DFT results

DD-r²SCAN predicts that a complex of tin on a lattice site and nitrogen on a lattice site (Sn_Si–N_Si) in diamond cubic Si (space group Fd-3m) (spin-polarized, total moment 1 μB at charge state 0 and 0 μB at charge state -1) has a (0/-1) level relative to the valence band maximum of 0.95 eV and a (0/-1) level's depth below the conduction band minimum of 0.19 eV.
r²SCAN+rVV10 predicts that the Rh(110)/HfO2(100)/Rh(110) heterostructure in short circuit with HfO2 in the P42/nmc phase (8 cation planes thick, clamped to the polar phase's lattice, pseudocubic indices, fourfold axis in the plane along the polar phase's long axis, fcc Rh strained to fit the film, abrupt single-domain model, planes counted from an interface, mean of both sides) (remark: not checked against measurements) has a local density of states at the Fermi energy in cation plane 1 of 0.0845 per eV per cation, a local density of states at the Fermi energy in cation plane 2 of 0.00415 per eV per cation, a local density of states at the Fermi energy in cation plane 3 of 0.000385 per eV per cation and a local density of states at the Fermi energy in cation plane 4 of 3.15e-05 per eV per cation.
r²SCAN+rVV10 predicts that hexafluoroacetylacetone (enol) adsorbed on hydroxylated monoclinic HfO2(001), with 7.6 bridging OH per nm² (coverage 0.95 per nm², intact) (remark: at best metastable, as a reacted form is lower in r2SCAN+rVV10) has a shortest bond from adsorbate F to surface Hf of 2.47 Å, a shortest bond from adsorbate O to surface Hf of 2.18 Å, a shortest bond from adsorbate C to surface O of 1.42 Å and a d_min(H···O) for O-H···O hydrogen bonds donated by the surface of 1.92 Å.
harmonic transition-state theory on r²SCAN+rVV10//rev-vdW-DF2 gives the surface reaction MoBr4* + Si* ⟶ MoBr3* + SiBr* over Si-terminated tetragonal MoSi2(112) with 16.9 nm⁻² of preadsorbed Si (A = 1.24 nm²) (remark: the same calculation in rev-vdW-DF2 missed its lab check on clean surfaces' barriers; the surface itself rearranges; the layer rearranges into a lower form than its reference; an adsorbed state may be short-lived; the layer has a lower arrangement that the search missed; may be too fast, as any rise to the separated fragments isn't counted) a log10 of the forward rate coefficient in s⁻¹ per surface site at 200 °C, for unit coverages of the reactants of 9.2, a log10 of the forward rate coefficient in s⁻¹ per surface site at 300 °C, for unit coverages of the reactants of 9.8 and a log10 of the forward rate coefficient in s⁻¹ per surface site at 400 °C, for unit coverages of the reactants of 10.2.
r²SCAN with half a core hole gives an O atom (neighbours Ga at 1.82 Å (which has 5 O), Ga at 1.91 Å (6 O), In at 2.15 Å (6 O)) in amorphous indium-gallium oxide (2:1 In:Ga) (quenched structure 3, no defects, broadening of 1 eV, energy axis shifted so the ZnO peak matches experiment) (remark: such values missed their lab check; a learned potential made the glass) an O K-edge absorption threshold (taken at a cross-section of 0.25 Mb) of 532.28 eV, an absorption-weighted mean photon energy ⟨E⟩ at the O K edge from 528 to 548 eV of 539.48 eV, an energy position of peak 1 of 2 in the O K-edge X-ray absorption near-edge structure of 534.9 eV and an O K-edge photoabsorption peak location (no. 2 of 2) of 541.0 eV.
HSE06 on r²SCAN geometries predicts that an O atom (bonded to 1 In, 1 Ga and 1 Zn; 2.76 Å from the defect) at an O vacancy holding two H (charge 0; as two H on metals; the missing O was bonded to 1 In, 1 Ga and 2 Zn; nearest metals Ga at 1.6 Å, Zn at 1.9 Å, In at 2.5 Å, Zn at 2.7 Å and Zn at 3.4 Å) in amorphous 4:2:3 indium-gallium-zinc oxide (remark: such values missed their lab check; a learned potential made the glass) has an electric quadrupole coupling constant C_Q of the O-17 nucleus of 6.44 MHz.
HSE predicts that a tellurium self-interstitial (Te_i) in zincblende CdTe (spin-polarized, total moment 0 μB at charge state +2 and 1 μB at charge state +1) (remark: the same atoms are lower as another defect; such values missed their lab check) has an E_rel (q = +1, from the q = +2 geometry) of 1.31 eV.
ωB97M-V/C-PCM//B3LYP-D4 gives Si–H bond cleavage in the silicon cluster model Si(SiH3)2F-H by NH2O⁻ in aqueous solution (3 additional explicit H₂O, etchant at 1 mol L⁻¹, alternative pathway (associative) rather than the lowest found) (remark: this method missed its lab check; rough, as a constrained structure stands in for a saddle) a Gibbs free energy of activation ΔG‡ at 25 °C for the greatest climb from the reactants or any previously reached minimum of 76.5 kJ/mol.